DFT results

Formula, Space group, System, Theory, Largest spin moment on one atom [μB]
trigonal VWS3Se, "P3m1, #156", at 2 GPa, HISS, 1.183